Calculated properties

θ-Al2O3, (110) surface, 8.6 Å thin film / PBE+D3(BJ) / electron affinity χ: 3.21 eV [experiment: Al2O3 (phase not stated): electron affinity = 1 eV]
WMoSe4 in Pmma, sheet, 3 layers / HSE06@PBE / electron affinity χ: 3.62 eV
TiSiO4 in Cmmm, (100) surface, 9.4 Å thin film / DFT-r2SCAN / electron affinity χ: 6.73 eV
ZnSnO3 in C2/m, (100) surface, 12.6 Å thin film / HSE06@PBE / electron affinity χ: 5.38 eV
ordered SnS0.5Se1.5 in P21/m, nanosheet, layer count 1 / RPBE+D3 / electron affinity χ: 4.84 eV
Ge5SiAsP5, neutral As-on-P antisite defect (As_P) (site 3 of 5) in a sheet, supercell size: 36 atoms / DFT-r2SCAN (remark: doubtful) / electron affinity χ: 4.13 eV
CdZn2S2Se in Imm2, (100) surface, 6.0 Å thin film / DFT-PBE / electron affinity χ: 3.94 eV
SnGe2Te3 in Cm, (010) surface, 4.2 Å film / HSE03 / electron affinity χ: 3.75 eV